DFT results

Calculations on KSbF6 (R-3) with r²SCAN yield a formation energy of -2.80 eV per atom.